Ta2O5 with an amorphous structure, one Ne atom, at one cell's bottleneck, in a ring of 5 Ta and 5 O atoms, centred 1.49 Å from the nearest atom of the undisturbed glass, closest contact Ne to O 2.24 Å, at the transition state
functional: r²SCAN+rVV10
remark: a learned potential made the glass; bonds of the glass change; the barrier is only a lower bound for its path; the top is approximate, as no saddle converged
ω_harm of the guest (highest mode, fixed host): 370 1/cm
harmonic vibrational frequency of the guest's 2nd highest mode with the glass atoms frozen: 280 1/cm

amorphous LaAlO3, one N2 molecule, at one cell's bottleneck, centred 1.44 Å from the nearest atom of the undisturbed glass, closest contact N to O 2.56 Å, at the transition state
functional: r²SCAN+rVV10
remark: a learned potential made the glass; bonds of the glass change; what the saddle joins is unconfirmed; the barrier is only a lower bound for its path; a lower path may be missing; the top is approximate, as no saddle converged
ω_harm of the guest (highest mode, fixed host): 2360 1/cm
harmonic vibrational frequency of the guest's 2nd highest mode with the glass atoms frozen: 300 1/cm
3rd highest harmonic vibrational wavenumber of the guest in the rigid glass: 270 1/cm
4th highest harmonic vibrational wavenumber of the guest in the rigid glass: 190 1/cm
5th highest harmonic vibrational wavenumber of the guest in the rigid glass: 170 1/cm